First-principles data

HISS predicts that the (11-20) surface of Pb4CdS3Se2 in R3m (4.2 Å film) has an IP of 5.66 eV.

HSE12s gives Hf3Nb3TiC7 in Cm a density of states within about 0.4 eV of the Fermi energy of 0.203 states/eV per atom.

GAM gives a neutral vacant tin site (Va$_{Sn}$) (site 3 of 3) in tetragonal Ba$_2$AgZn$_3$Sn$_4$ in P$\bar{4}$m2, no. 115 (30-atom simulation cell) a density of states within about 0.4 eV of the Fermi energy of 0.403 states/eV per atom.

r²SCAN predicts that a gallium atom occupying a silicon lattice site (Ga$_{Si}$) in trigonal Ni$_6$BSi$_2$ in P31m, no. 157 (1 out of 6) has a substitution energy E$_{sub}$ of 0.74 eV.

LDA predicts that cubic FeCo$_7$ in Fm$\bar{3}$m, no. 225 has a density of states within about 0.4 eV of the Fermi energy of 1.278 states/eV per atom, a spin polarization near the Fermi level of -42.58 % and a highest spin magnetic moment among all atomic sites of 2.559 μ_B.

HSE gives a neutral H interstitial in ScZr4 in C2/m (30-atom cell) a density of states within about 0.4 eV of the Fermi energy of 1.103 states/eV per atom.

r²SCAN gives a neutral aluminum antisite on the molybdenum site (Al$_{Mo}$) (next to 4 Al, 2 Cu and 8 Mo) in tetragonal Mo$_5$CuAl$_2$ in P$\bar{4}$m2, no. 115 (32-atom simulation cell) a density of states within about 0.4 eV of the Fermi energy of 0.566 states/eV per atom.

PBEsol+DMFT predicts that hexagonal Zr$_2$NiAsP in P6$_3$/mmc, no. 194 has a largest persistent d-electron local moment in the paramagnet of 0.033 μ_B and a max. instantaneous d moment of 0.967 μ_B.

r²SCAN gives a gallium atom occupying a zinc lattice site (Ga$_{Zn}$) in triclinic La$_{13}$Zn$_2$ in P$\bar{1}$, no. 2 (1 out of 4) a substitution energy E$_{sub}$ of -0.62 eV.

GGA-PBEsol predicts that a selenium atom occupying a tellurium lattice site (Se$_{Te}$) (6-fold site) in a sheet of GdTe$_3$ (1 out of 24) (remark: doubtful) has a spin polarization near the Fermi level of -13.26 %.

GGA-PBEsol gives hexagonal FePdNi in P$\bar{6}$m2, no. 187 a V/N of 12.3 Å^3/atom.

GAM gives the (100) face of monoclinic Au$_2$Ag$_3$Zn$_6$ in C2/m, no. 12 (18.7 Å thick layer) a WF of 4.17 eV.

GGA-PBEsol gives Ga3N2As in P3m1 a density of states within about 0.4 eV of the Fermi energy of 0.140 states/eV per atom.

HSE predicts that the (010) face of monoclinic Mg$_2$CdHgSe$_4$ in Cm, no. 8 (6.4 Å thick layer) has a surface energy of 0.38 J m-2.

GGA-PBEsol gives a zinc atom occupying a tin lattice site (Zn$_{Sn}$) in D019 Ni$_3$Sn (1 out of 6) (remark: doubtful: the average over energy may be far from the value at the Fermi level itself, and can even change the other way) a density of states within about 0.4 eV of the Fermi energy of 0.988 states/eV per atom.

HSE gives Gd5V2O12 in C2 (remark: doubtful) a calculated largest energy gap near the Fermi level of 2.316 eV.